Calculations on an O atom (bonded to 2 In, 1 Ga and 1 Zn at 1.81 to 2.30 Å) in InGaZnO<sub>4</sub> in the amorphous phase (quenched, defect-free, sample ID 8) with HSE06 on r²SCAN geometries (remark: such values missed their lab check; a learned potential made the glass; the sign means little, as η is near 1) yield a quadrupole coupling C_Q of ¹⁷O of -3.27 MHz.
With HSE06 on r²SCAN geometries, we obtain for an O atom (bonded to 2 Ga and 1 Zn; 2.86 Å from the defect) at an O vacancy holding two H (charge +2; as one H on metal and a hydroxyl; the missing O was bonded to 2 Ga and 1 Zn; nearest metals Ga at 1.9 Å, Ga at 2.0 Å, Zn at 2.9 Å, Ga at 3.3 Å and Ga at 3.3 Å) in a-In–Ga–Zn–O with cation ratio In:Ga:Zn = 1:3:2 (remark: such values missed their lab check; a learned potential made the glass) a quadrupole coupling C_Q of ¹⁷O of 5.50 MHz.